First-principles data

Compound	Symmetry	Method	Result
LaIr6Ge4	P-6m2	DFT-r2SCAN	nearest-neighbour Ir–Ge distance 2.47 Å; nearest-neighbour La–Ge distance 3.14 Å
SrAu6Al	P4/mmm	DFT-r2SCAN	Re(ε) at 633 nm -14; absorptive part ε_2 of the complex permittivity for 633 nm light 10
PdCuAu	I4mm	DFT-r2SCAN	incompressibility 168 GPa
CeMgPa2O8	I-4m2	DFT-r2SCAN	band-gap shift per unit pressure 26.9 meV/GPa; calculated band gap volume deformation potential -5.28 eV; calculated logarithmic volume derivative of the minimum direct bandgap -5.28 eV; hydrostatic bulk modulus 196 GPa
La6IrIn2	P-62m	DFT-r2SCAN	electric field gradient V_zz at In 15.7 ×10²¹ V/m²; η of the EFG at In 0.06; abs(C_Q) for In 293 MHz; position of the highest-frequency peak in the indium NQR spectrum 48.9 MHz
Sc7Ir2Te2	Imm2	DFT-r2SCAN	number of electrons in occupied 5p states per Te atom 4.6; E_F-referenced center of mass of the occupied Te 5p partial DOS -4.22 eV
Au2ZrSn	I4/mmm	DFT-r2SCAN	number of electrons in occupied 5p states per Sn atom 2.9; E_F-referenced center of mass of the occupied Sn 5p partial DOS -3.86 eV
VWIrPt	Pmmm	DFT-r2SCAN	C11 456 GPa; C12 278 GPa; C13 207 GPa; C22 457 GPa; C23 197 GPa; C33 543 GPa
Nb3SeIBr3Cl3	P3m1	DFT-HSE06	calculated E_g^dir 1.63 eV; bandgap calculated with spin–orbit coupling (SOC) 1.63 eV; calculated direct gap E_g,dir with spin-orbit coupling included 1.63 eV
Ba3CuSb2O9	C2/m	r2SCAN+U	energy above the convex hull 7 meV/atom; calculated density 6.98 g/cm3; heat of formation with spin-orbit effects included -2.255 eV per atom
K2AgBi	Cmcm	r2SCAN+rVV10	number of electrons in occupied 3p states per K atom 6.0; potassium 3p band centre (filled states only, valence band top at zero) -14.65 eV; number of electrons in occupied 4d states per Ag atom 9.9; silver 4d band centre (filled states only, valence band top at zero) -3.88 eV; number of electrons in occupied 6s states per Bi atom 1.8; bismuth 6s band centre (filled states only, valence band top at zero) -9.78 eV
SrCaCuO3	C2/m	r2SCAN shifted to the HSE06 gap	calculated optical absorption onset relative to E_g 0.35 eV; photon energy hν at the 10 per micron onset of direct absorption 3.53 eV; α_direct at λ = 589 nm 0.00 per μm; theoretical maximum power conversion efficiency of a 0.5 μm thick solar cell from direct absorption 1.1 %
C15H17N3O4	P-1	DFT-HSE06	calculated E_g^dir 3.61 eV; bandgap calculated with spin–orbit coupling (SOC) 3.52 eV
Tl2CS3	C2/c	r2SCAN+rVV10	C11 40.0 GPa; C12 21.2 GPa; C13 17.3 GPa; C22 23.2 GPa; C23 11.4 GPa; C33 38.0 GPa
AcIrBeN	P4/nmm	DFT-r2SCAN	free-carrier plasma frequency 4.98 eV; v_F,rms 7.61 ×10⁵ m/s; interconnect figure of merit ρλ 16.7 ×10⁻¹⁶ Ω m²; lowest plasma frequency ω_p 1.02 eV; highest plasma frequency ω_p in any direction 6.06 eV; resistivity × MFP along the best axis 11.4 ×10⁻¹⁶ Ω m²
LaNiIr2	R-3m	DFT-r2SCAN	reflectivity (450 nm) 58 %; reflectivity (550 nm) 64 %; reflectivity (633 nm) 66 %; reflectivity (650 nm) 67 %